DFT results

Task: estimate the HSE06-D3(BJ)//r²SCAN+rVV10 with a CCSD(T) cluster correction result for the etch step (*Si)2(*SiH)SiH + CF2(g) → (*Si)2SiH-CF2-*SiH (CF2 inserting into the Si-Si dimer bond) on Si(100)-(2×1):H with one H on each dimer atom (1.18 nm² cell) (remark: r2SCAN+rVV10 missed its lab check on barriers).
Answer: ΔE‡ relative to the adsorbed state 0.84 eV, transition-state energy relative to the separated reactants 0.71 eV, barrier height for the reverse reaction 2.98 eV and overall energy barrier (largest energy rise from any state to any later state) 0.84 eV

Q: What does HSE give for a nearest-neighbor V_N–C_Si pair in β-silicon nitride (in its lowest form at each charge) (remark: the supercell may bias an open shell's anisotropy; not checked against measurements)?
A: The dE_f/dε for biaxial strain in the (001) plane, tension positive, q = 0 is 172 meV/%, the minimum ∂E_form/∂ε over orientations, uniaxial tension along [100] with lateral relaxation, charge state 0 is -53 meV/% and the rate of change of the formation energy with uniaxial-stress tensile strain along [100], q = 0, highest value over orientations is 212 meV/%.